Q: What does r2SCAN meta-GGA give for a Zn atom (bonded to 3 O; to 4 O without the defect; 2.43 Å from the defect) at an O vacancy holding one H (charge -1; as H on metal; the missing O was bonded to 1 In, 1 Ga and 2 Zn; nearest metals Ga at 1.9 Å, Zn at 2.4 Å, Zn at 2.5 Å, In at 2.9 Å and Ga at 3.4 Å) in amorphous InGaZnO4 (cooled at 270 K/ps) (remark: such values missed their lab check; a learned potential made the glass; it may ionize in a larger cell; metals trap two of the electrons, and in HSE06 such forms are almost never as stable as charge +1)?
A: The ⁶⁷Zn NQCC (C_Q) is 59.1 MHz and the EFG asymmetry parameter η is 0.23.

Task: estimate the LAK on r²SCAN geometries result for a Zn atom (bonded to 4 O; to 5 O without the defect; 3.08 Å from the defect) at interstitial H (charge -1; as a hydroxyl; nearest metals In at 2.5 Å, In at 2.6 Å, Zn at 2.6 Å, Zn at 2.8 Å and In at 2.9 Å) in amorphous mixed oxide of indium, gallium and zinc in the atomic proportions 1:1:2 (remark: such values missed their lab check; a learned potential made the glass; metals trap two of the electrons, and in HSE06 such forms are almost never as stable as charge +1).
Answer: ⁶⁷Zn NQCC (C_Q) 14.1 MHz